Crystal	Space group	Case	experiment	Functional	Remark	Surface energy [J/m²]
PtNiGe₂(010) slab	P2₁/m, #11	5.4 Å thick film	-	DFT-PBE	doubtful: it includes the strain energy of another functional's geometry	1.38
rutile VO2	P42/mnm	(001) surface, 4.3 Å film	-	DFT (r2SCAN)	doubtful: it includes the strain energy of another functional's geometry	1.77
HoScSb2	R-3m	(11-20) surface, 4.2 Å film	-	MACE-MPA-0 (machine-learned potential)	-	0.86
HfZrO4	Pmmn	(010) surface, 5.4 Å film	-	revPBE	doubtful: it includes the strain energy of another functional's geometry	1.43
InGa₂As₃(112̄0) slab	P3m1, #156	6.2 Å thick film	-	optB88-vdW	doubtful: it includes the strain energy of another functional's geometry	0.67
ordered Cd₀.₅Mg₀.₅O(101̄0) slab	R3̄m, #166	3.6 Å thick film	-	DFT (r2SCAN)	-	1.57
TiGeO₄(010) slab	Cmmm, #65	6.5 Å thick film	-	MACE-MPA-0 (machine-learned potential)	-	0.58
Fe₂Ni(101̄0) slab	P3̄m1, #164	13.5 Å thick film	-	DFT (LDA)	-	2.84
ZnAl(112̄0) slab	R3̄m, #166	5.7 Å thick film	-	SevenNet-l3i5 (machine-learned potential)	-	0.75
RuCoGeSi	P21	(001) surface, 9.4 Å film	-	DFT-PBEsol	-	2.13
rammelsbergite (NiAs₂)	Pnnm, #58	(010) surface, 11.5 Å thick film	-	DFT-PBEsol	-	1.17
brannerite CdV₂O₆(010) slab	-	3.5 Å thick film	-	DFT-PBEsol	-	0.57
epsilon-Cu₃Sb(100) slab	Pmmn, #59	4.3 Å thick film	-	PW91	doubtful: it includes the strain energy of another functional's geometry	0.98
YLuO₃(112̄0) slab	P6₃/mmc, #194	5.5 Å thick film	-	AM05	doubtful: it includes the strain energy of another functional's geometry	1.37
TiNiGe(010) slab	Pnma, #62	7.4 Å thick film	-	MACE-MPA-0 (machine-learned potential)	-	2.05
Pb2SSe	R-3m	(11-20) surface, 10.8 Å film	-	revPBE	doubtful: it includes the strain energy of another functional's geometry	0.33
zinc-blende GaAs	F-43m	(110) surface, 18.3 Å film	surface energy = 0.73 J/m² (single crystal, (110) face, indentation bend fracture)	MACE-MPA-0 (machine-learned potential)	-	0.57
hcp Zr(0001) slab	-	15.4 Å thick film	Zr (α (hcp), P63/mmc): mean surface energy = 1.9 J/m²	RPBE	-	1.50
Zr₂NbN₃(101̄0) slab	P3̄m1, #164	8.3 Å thick film	-	PET-OMat-S (machine-learned potential)	-	2.20
rock-salt TaC(110) slab	-	9.5 Å thick film	TaC (phase not stated): mean surface energy = 1.29 J/m² (1373 K)	DFT-PBE	-	3.17
InAlO₃(010) slab	Cc, #9	12.3 Å thick film	-	DFT-PBEsol	doubtful: it includes the strain energy of another functional's geometry	1.27
BiAuO₃(010) slab	Ama2, #40	19.8 Å thick film	-	DFT (LDA)	doubtful: it includes the strain energy of another functional's geometry	0.90
Cd2ZnTe3	Imm2	(010) surface, 20.2 Å film	-	RPBE	-	0.18
ordered Sn₀.₅Ge₀.₅Se(110) slab	Cmc2₁, #36	4.2 Å thick film	-	PET-OMat-S (machine-learned potential)	-	0.13
TaW	Cmmm	(100) surface, 6.4 Å film	-	PET-MAD-S 1.6 (machine-learned potential)	-	3.58
ordered Si₀.₅Sn₀.₂₅Ge₀.₂₅(110) slab	P4/mmm, #123	13.6 Å thick film	-	DFT (r2SCAN)	doubtful: it includes the strain energy of another functional's geometry	0.44
TlAlSSe(112̄0) slab	R3m, #160	3.7 Å thick film	-	PET-OMAD-S (machine-learned potential)	-	0.14
Ga₄C₃(112̄0) slab	R3̄m, #166	8.4 Å thick film	-	DFT-PBEsol	-	1.51
Ge(0001) slab	P6₃/mmc, #194	12.0 Å thick film	Ge (Fd-3m): surface energy = 1.06 J/m² ({111} implied)	PET-MAD-S 1.6 (machine-learned potential)	-	0.37
Ni2Ge	P63/mmc	(10-10) surface, 3.4 Å film	-	DFT (LDA)	doubtful: it includes the strain energy of another functional's geometry	2.08
Zr₂Ni(101) slab	I4/mcm, #140	8.0 Å thick film	-	DFT (r2SCAN)	doubtful: it includes the strain energy of another functional's geometry	1.85
ordered Sn₀.₅Ge₀.₅(100) slab	Fmmm, #69	11.0 Å thick film	-	SevenNet-0 (machine-learned potential)	-	0.23